Computed values

* rubidium gadolinium telluride (RbGdTe4) [P4/nbm, #125]: r²SCAN+rVV10 shifted to the HSE06 gap calculated onset–gap separation (E_onset − E_gap) 0.97 eV, direct absorption onset at α = 10 μm⁻¹ 1.89 eV, absorption coefficient at 589 nm from direct transitions 16 per μm, ideal solar cell efficiency for a 0.5 μm thick absorber with direct absorption only 11.4 %
* BaMgSn intermetallic [P6_3/mmc, #194]: r²SCAN shifted to the HSE06 gap calculated onset–gap separation (E_onset − E_gap) 0.43 eV, direct absorption onset at α = 10 μm⁻¹ 1.08 eV, absorption coefficient at 589 nm from direct transitions 61 per μm, ideal solar cell efficiency for a 0.5 μm thick absorber with direct absorption only 0.3 %
* thallium bismuth indium sulfide (Tl3Bi2InS6) [C2/m, #12]: r²SCAN shifted to the HSE06 gap+SOC calculated onset–gap separation (E_onset − E_gap) 0.24 eV, direct absorption onset at α = 10 μm⁻¹ 1.72 eV, absorption coefficient at 589 nm from direct transitions 22 per μm, ideal solar cell efficiency for a 0.5 μm thick absorber with direct absorption only 25.9 %
* HgZnTe2 [I-42d]: r²SCAN shifted to the HSE06 gap+SOC calculated onset–gap separation (E_onset − E_gap) 0.00 eV, direct absorption onset at α = 10 μm⁻¹ 2.20 eV, absorption coefficient at 589 nm from direct transitions 5.4 per μm, ideal solar cell efficiency for a 0.5 μm thick absorber with direct absorption only 22.4 %
* potassium uranium titanium nitride (K4U3TiN8) [C2, #5]: r²SCAN shifted to the HSE06 gap calculated onset–gap separation (E_onset − E_gap) 0.04 eV, direct absorption onset at α = 10 μm⁻¹ 2.59 eV, absorption coefficient at 589 nm from direct transitions 0.00 per μm, ideal solar cell efficiency for a 0.5 μm thick absorber with direct absorption only 9.3 %
* CaAgTeF [P4/nmm, #129]: r²SCAN shifted to the HSE06 gap calculated onset–gap separation (E_onset − E_gap) 0.05 eV, direct absorption onset at α = 10 μm⁻¹ 2.95 eV, absorption coefficient at 589 nm from direct transitions 0.00 per μm, ideal solar cell efficiency for a 0.5 μm thick absorber with direct absorption only 17.0 %
* Gd7CoI12 [P1]: r²SCAN+rVV10 shifted to the HSE06 gap calculated onset–gap separation (E_onset − E_gap) 0.03 eV, direct absorption onset at α = 10 μm⁻¹ 2.61 eV, absorption coefficient at 589 nm from direct transitions 7.5 per μm, ideal solar cell efficiency for a 0.5 μm thick absorber with direct absorption only 13.5 %
* rubidium manganese antimonide (RbMnSb) [P4/nmm, #129]: r²SCAN+rVV10 shifted to the HSE06 gap calculated onset–gap separation (E_onset − E_gap) 0.04 eV, direct absorption onset at α = 10 μm⁻¹ 2.26 eV, absorption coefficient at 589 nm from direct transitions 4.9 per μm, ideal solar cell efficiency for a 0.5 μm thick absorber with direct absorption only 26.2 %
* lithium promethium thulium telluride (Li4PmTm3Te8) [R-3m, #166]: r²SCAN+rVV10 shifted to the HSE06 gap (remark: 4f levels left out) calculated onset–gap separation (E_onset − E_gap) 1.15 eV, direct absorption onset at α = 10 μm⁻¹ 2.87 eV, absorption coefficient at 589 nm from direct transitions 0.23 per μm, ideal solar cell efficiency for a 0.5 μm thick absorber with direct absorption only 9.5 %
* iron iridium bromide (FeIrBr6) [P-31c, #163]: r²SCAN+U+rVV10 shifted to the HSE06 gap calculated onset–gap separation (E_onset − E_gap) 0.03 eV, direct absorption onset at α = 10 μm⁻¹ 1.96 eV, absorption coefficient at 589 nm from direct transitions 15 per μm, ideal solar cell efficiency for a 0.5 μm thick absorber with direct absorption only 23.0 %
* ordered Rb1.5K0.5CuP [Pm, #6]: r²SCAN+rVV10 shifted to the HSE06 gap calculated onset–gap separation (E_onset − E_gap) 0.41 eV, direct absorption onset at α = 10 μm⁻¹ 2.62 eV, absorption coefficient at 589 nm from direct transitions 0.59 per μm, ideal solar cell efficiency for a 0.5 μm thick absorber with direct absorption only 17.9 %
* gadolinium molybdenum oxide (Gd2Mo2O7) [I4_1/a, #88]: r²SCAN+U shifted to the HSE06 gap calculated onset–gap separation (E_onset − E_gap) 0.50 eV, direct absorption onset at α = 10 μm⁻¹ 1.94 eV, absorption coefficient at 589 nm from direct transitions 11 per μm, ideal solar cell efficiency for a 0.5 μm thick absorber with direct absorption only 17.9 %
* hexagonal GST124 [R-3m, #166]: r²SCAN+rVV10 shifted to the HSE06 gap calculated onset–gap separation (E_onset − E_gap) 0.13 eV, direct absorption onset at α = 10 μm⁻¹ 1.08 eV, absorption coefficient at 589 nm from direct transitions 130 per μm, ideal solar cell efficiency for a 0.5 μm thick absorber with direct absorption only 14.6 %
* defect chalcopyrite mercury gallium telluride [I-4, #82]: r²SCAN+rVV10 shifted to the HSE06 gap calculated onset–gap separation (E_onset − E_gap) 0.06 eV, direct absorption onset at α = 10 μm⁻¹ 2.40 eV, absorption coefficient at 589 nm from direct transitions 4.1 per μm, ideal solar cell efficiency for a 0.5 μm thick absorber with direct absorption only 28.5 %
* ordered Mg0.5Cd0.5O [I-42d, #122]: r²SCAN shifted to the HSE06 gap calculated onset–gap separation (E_onset − E_gap) 0.04 eV, direct absorption onset at α = 10 μm⁻¹ 3.32 eV, absorption coefficient at 589 nm from direct transitions 0.00 per μm, ideal solar cell efficiency for a 0.5 μm thick absorber with direct absorption only 8.7 %
* AgB12H12 [P-1]: r²SCAN+rVV10 shifted to the HSE06 gap calculated onset–gap separation (E_onset − E_gap) 0.12 eV, direct absorption onset at α = 10 μm⁻¹ 1.07 eV, absorption coefficient at 589 nm from direct transitions 31 per μm, ideal solar cell efficiency for a 0.5 μm thick absorber with direct absorption only 23.9 %
* Eu2NiMnO6 double perovskite: r²SCAN+U shifted to the HSE06 gap calculated onset–gap separation (E_onset − E_gap) 0.08 eV, direct absorption onset at α = 10 μm⁻¹ 2.37 eV, absorption coefficient at 589 nm from direct transitions 0.00 per μm, ideal solar cell efficiency for a 0.5 μm thick absorber with direct absorption only 16.2 %
* silver cadmium indium sulfide (AgCd2InS4) [I-42m, #121]: r²SCAN+rVV10 shifted to the HSE06 gap calculated onset–gap separation (E_onset − E_gap) 0.10 eV, direct absorption onset at α = 10 μm⁻¹ 3.17 eV, absorption coefficient at 589 nm from direct transitions 4.2 per μm, ideal solar cell efficiency for a 0.5 μm thick absorber with direct absorption only 25.1 %
* gallium vanadium oxide (Ga2V4O9) [C2/c, #15]: r²SCAN+U shifted to the HSE06 gap calculated onset–gap separation (E_onset − E_gap) 0.02 eV, direct absorption onset at α = 10 μm⁻¹ 2.70 eV, absorption coefficient at 589 nm from direct transitions 0.00 per μm, ideal solar cell efficiency for a 0.5 μm thick absorber with direct absorption only 13.9 %
* potassium sodium thallium oxide (K2NaTlO3) [P2_1/c, #14]: r²SCAN shifted to the HSE06 gap calculated onset–gap separation (E_onset − E_gap) 0.03 eV, direct absorption onset at α = 10 μm⁻¹ 3.13 eV, absorption coefficient at 589 nm from direct transitions 0.00 per μm, ideal solar cell efficiency for a 0.5 μm thick absorber with direct absorption only 8.7 %
* Th2CCl3 [C2/m, #12]: r²SCAN+rVV10 shifted to the HSE06 gap calculated onset–gap separation (E_onset − E_gap) 0.28 eV, direct absorption onset at α = 10 μm⁻¹ 1.68 eV, ideal solar cell efficiency for a 0.5 μm thick absorber with direct absorption only 19.0 %
* strontium bismuth nitride (Sr5Bi3N) [I4/mcm, #140]: r²SCAN+rVV10 shifted to the HSE06 gap calculated onset–gap separation (E_onset − E_gap) 0.01 eV, direct absorption onset at α = 10 μm⁻¹ 1.53 eV, absorption coefficient at 589 nm from direct transitions 7.5 per μm, ideal solar cell efficiency for a 0.5 μm thick absorber with direct absorption only 32.1 %
* sodium americium oxide (Na6AmO6) [R-3, #148]: r²SCAN shifted to the HSE06 gap calculated onset–gap separation (E_onset − E_gap) 0.04 eV, direct absorption onset at α = 10 μm⁻¹ 3.25 eV, absorption coefficient at 589 nm from direct transitions 0.00 per μm, ideal solar cell efficiency for a 0.5 μm thick absorber with direct absorption only 5.7 %
* NiCo(PO4)2 [P2_1/m, #11]: r²SCAN+U shifted to the HSE06 gap calculated onset–gap separation (E_onset − E_gap) 0.02 eV, direct absorption onset at α = 10 μm⁻¹ 1.72 eV, ideal solar cell efficiency for a 0.5 μm thick absorber with direct absorption only 29.6 %